Calculated properties

Compound  Symmetry  Functional  Computed least direct gap [eV]
Sr4GeSiB4O14  P-4  HSE06 hybrid DFT  6.50